First-principles data

Ni2Pt2CoFe in P-6m2, m/n superlattice, m = 1, n = 1 by MACE-MPA-0 (machine-learned potential) => shear modulus (VRH average) 80.56 GPa, Hill Young's modulus EH 213.8 GPa, elastic tensor component C11 338.3 GPa, elastic tensor component C12 158.6 GPa, elastic tensor component C13 114.1 GPa, elastic tensor component C33 402.2 GPa
niobium diselenide (NbSe2) in R-3m by PBEsol+DMFT => largest local d moment surviving at long times in the paramagnet 0.193 μ_B, maximum equal-time d-shell moment 1.706 μ_B, quasiparticle mass enhancement factor m*/mb 1.126
Ti3Al in P63/mmc by LDA => calculated electronic band gap 0.00 eV; vs experiment: band gap = 0 eV (metallic, no gap)
ScLuNAs in P2/m, m/n superlattice, m = 1, n = 1 by PBEsol => ΔHf -1.50 eV atom⁻¹